With optB88-vdW, we obtain for TiAsCl (P3m1) a softest optical mode frequency at q = 0 (negative if unstable) of 123.6 1/cm. Calculations on MgZnSe$_{2}$ (P4/mmm) with DFT-PBEsol yield a softest optical mode frequency at q = 0 (negative if unstable) of 57.29 1/cm. Calculations on Cd2SSe (Pmn21) with Stillinger-Weber (force field) yield a softest optical mode frequency at q = 0 (negative if unstable) of 81.37 1/cm. With PET-MAD-S 1.6 (machine-learned potential), we obtain for Sc2InN3 (I4/mmm) (-0.5% biaxial strain in the (001) plane) a softest optical mode frequency at q = 0 (negative if unstable) of 146.6 1/cm. Calculations on Ga4NP3 (P-4m2) (+2.25% shear strain between [100] and [001]) with PET-OMAD-S (machine-learned potential) yield a softest optical mode frequency at q = 0 (negative if unstable) of 80.13 1/cm. With DFT-PBE, we obtain for Hg$_{4}$SeTe$_{3}$ (P-43m) a softest optical mode frequency at q = 0 (negative if unstable) of 12.79 1/cm. Calculations on YAlN$_{2}$ (P-6m2) with DFT-PBE yield a softest optical mode frequency at q = 0 (negative if unstable) of -353.8 1/cm. Calculations on NaCuSe (P4/nmm) (-2.4% uniaxial strain along [110]) with PET-MAD-S 1.6 (machine-learned potential) yield a softest optical mode frequency at q = 0 (negative if unstable) of 63.15 1/cm. Calculations on RbAgS (I4/mmm) with SevenNet-0+D3(BJ) (machine-learned potential) yield a softest optical mode frequency at q = 0 (negative if unstable) of 10.41 1/cm. With DFT-PBE, we obtain for KNaO (F-43m) a softest optical mode frequency at q = 0 (negative if unstable) of 159.0 1/cm, a direction-averaged optical dielectric constant of 3.284, an orientationally averaged refractive index in the long-wavelength limit of 1.812 and a linear birefringence (e-ray index minus o-ray index) of 0.000. With rigid-ion Morse (force field), we obtain for alpha-LiAlO2 (R-3m) (-0.5% uniaxial strain along [0001]) a softest optical mode frequency at q = 0 (negative if unstable) of 304.8 1/cm. Calculations on PtNiGeSi (Pm) with PET-OMat-S (machine-learned potential) yield a softest optical mode frequency at q = 0 (negative if unstable) of 63.10 1/cm. Calculations on Cd$_{3}$Zn$_{3}$STe$_{5}$ (Cm) with PET-OMAD-S (machine-learned potential) yield a softest optical mode frequency at q = 0 (negative if unstable) of 28.12 1/cm. Calculations on ZrTaC$_{2}$ (P4/mmm) with PET-OMAD-S (machine-learned potential) yield a softest optical mode frequency at q = 0 (negative if unstable) of 187.2 1/cm. With MS2, we obtain for TlPbI$_{3}$ (Pm-3m) a softest optical mode frequency at q = 0 (negative if unstable) of -39.98 1/cm. Calculations on GaScInN$_{3}$ (Imm2) with DFT-PBEsol yield a softest optical mode frequency at q = 0 (negative if unstable) of -96.88 1/cm, a direction-averaged optical dielectric constant of 9.468 and an orientationally averaged refractive index in the long-wavelength limit of 3.077.